With DFT (r2SCAN), we obtain for Ti2FeHg (space group P4/nmm) a D_calc of 8.96 g cm⁻³, a formation energy with respect to competing phases of 92 meV/atom, an energy of cohesion of 3.71 eV/atom and a D(EF) of 0.73 per eV per atom. Calculations on W3SeS5 (space group Cmc21) with r2SCAN+rVV10 yield a D_calc of 7.86 g cm⁻³, a formation energy with respect to competing phases of 1 meV/atom and an energy of cohesion of 5.67 eV/atom. With r2SCAN+rVV10, we obtain for HgZnBr4 (space group I-4) a D_calc of 5.28 g cm⁻³, a formation energy with respect to competing phases of 23 meV/atom and an energy of cohesion of 2.12 eV/atom. With DFT (r2SCAN), we obtain for Cs2Ti5O10 (space group Cmcm) a D_calc of 4.02 g cm⁻³, a formation energy with respect to competing phases of 9 meV/atom, an energy of cohesion of 6.19 eV/atom and a D(EF) of 0.17 per eV per atom. Calculations on CrZr31O15N33 (space group P1) with DFT (r2SCAN) yield a D_calc of 5.72 g cm⁻³, a formation energy with respect to competing phases of 31 meV/atom and an energy of cohesion of 7.05 eV/atom. With DFT (r2SCAN), we obtain for Sc2Mo3O12 (space group Pbcn) a D_calc of 3.06 g cm⁻³, a formation energy with respect to competing phases of -67 meV/atom and an energy of cohesion of 6.14 eV/atom. Calculations on Zr3Ti3Pd16Al7 (space group P4/mmm) with DFT (r2SCAN) yield a D_calc of 8.44 g cm⁻³, a formation energy with respect to competing phases of 41 meV/atom, an energy of cohesion of 5.00 eV/atom and a D(EF) of 0.51 per eV per atom. Calculations on KNb13O33 (space group Pmmm) with DFT (r2SCAN) yield a D_calc of 4.15 g cm⁻³, a formation energy with respect to competing phases of 28 meV/atom and an energy of cohesion of 6.65 eV/atom. With DFT (r2SCAN), we obtain for TiRu4Ga5 (space group Cmmm) a D_calc of 9.55 g cm⁻³, a formation energy with respect to competing phases of 31 meV/atom, an energy of cohesion of 4.91 eV/atom and a D(EF) of 0.37 per eV per atom. Calculations on Sr2DySbO6 (space group P2_1/c) with DFT (r2SCAN) yield a D_calc of 6.56 g cm⁻³ and a formation energy with respect to competing phases of -72 meV/atom. In the lab, Sr2DySbO6 (tetragonal) shows a density of 6.64 g/cm³. With DFT (r2SCAN), we obtain for V9Mn8Fe2 (space group R-3m) a D_calc of 6.78 g cm⁻³, a formation energy with respect to competing phases of 14 meV/atom, an energy of cohesion of 4.26 eV/atom and a D(EF) of 0.40 per eV per atom. With r2SCAN+rVV10, we obtain for Rb3BiSe3 (space group P2_13) a D_calc of 4.55 g cm⁻³, a formation energy with respect to competing phases of -55 meV/atom and an energy of cohesion of 3.00 eV/atom.